First-principles data

- C20H10N4O2 [P-1], at 2 GPa: M08-SO calculated E_g 4.1 eV
- rhombohedral Hg₄Se₃Te [R3m], -2% equibiaxial strain in (0001): CHGNet 0.3.0 (machine-learned potential) E_strained − E_unstrained 1.222 meV per atom, half-trace of the in-plane stress tensor (compression negative) -0.236 GPa
- monoclinic Sn₂Cu₃NiCo₂ [Pm], [001] axis strained uniaxially by -0.5%: r²SCAN magnetic moment per atom 0.4 μB per atom
- orthorhombic Al₂Cu₄NiTi [Pmmm]: r²SCAN cell volume per atom 13 Å³/atom
- triclinic C₁₄H₁₂O₈S₄ [P1̄], [001] axis strained uniaxially by +1%: r²SCAN+D3(BJ) (remark: doubtful) CBM effective mass 3.20 m_0
- W2SO5 [P4mm], +3.6% shear strain between [001] and [110]: HSE calculated E_g (direct) 1.807 eV, E_strained − E_unstrained 0.464 meV per atom, shear stress component 0.215 GPa
- VNi3Se4 [P-42m], +2% biaxial strain in the (001) plane: HSE cell volume per atom 19 Å³/atom
- tetragonal Hf₂N [I4₁/amd]: MS-PBEl calculated E_g 0.0 eV